Computed values

r2SCAN predicts that the 119Sn Mössbauer spectrum of RhSn4 [I41/acd] has a Sn Mössbauer isomer shift with respect to CaSnO3 or SnO2 of 2.28 mm/s, a QS(Sn) of -1.00 mm/s, a tin electric field gradient (Vzz) of 11.0 ×10²¹ V/m² and an asymmetry parameter of the electric field gradient at Sn of 0.79.